Computed values

According to r²SCAN+rVV10//rev-vdW-DF2, (CH3)3CNH2 on Ru(0001) with 3.1 Me-amd nm⁻² preadsorbed (1.59 nm² cell, Me-amd: N,N'-dimethylacetamidinate) (remark: the same calculation in rev-vdW-DF2 missed its lab check on clean surfaces; the clean surface's cell may differ in width; it binds differently on the clean surface) has an adsorption energy difference from the bare surface (positive if weaker) of 1.22 eV.